Calculated properties

MPB, on r²SCAN with the gap of HSE06 predicts that BeOsSi [Fdd2, orthorhombic] has a min. pitch of two adjacent waveguides operating at 1550 nm of 786 nm.

MPB, on r²SCAN with the gap of HSE06 predicts that AgScGeSe3 [R3m] has a min. pitch of two adjacent waveguides operating at 1550 nm of 1187 nm.

MPB, on r²SCAN+rVV10 with the gap of HSE06 predicts that AlGaZn₆Sb₄Te₅ [P2₁, monoclinic] (gap: HSE06, wavelength: 1550, height: 310) has a min. pitch of two adjacent waveguides operating at 1550 nm of 1150 nm.

MPB, on r²SCAN+rVV10 with the gap of HSE06 predicts that Sn₂Rh₃Zr₃Li₃Si [Imm2, orthorhombic] has a min. pitch of two adjacent waveguides operating at 1550 nm of 798 nm.